First-principles data

Compound  Symmetry  Method  Result
YNiGa5  P4/mmm  DFT (r2SCAN)  C11 174 GPa; C12 37.2 GPa; C13 53.4 GPa; C33 168 GPa; C44 34.5 GPa; C66 50.6 GPa
Ta$_3$SBr$_6$Cl  P3m1  r2SCAN+rVV10  Cl 3p electron count per atom (filled states) 5.4; Cl 3p-band center vs. VBM (occupied states) -4.51 eV
SrAu$_4$Ga$_2$Sn  R$\bar{3}$m  DFT (r2SCAN)  formation energy -0.37 eV/atom
Li3Dy2TmSe6  C2/m, monoclinic  DFT (r2SCAN)  formation energy -1.96 eV/atom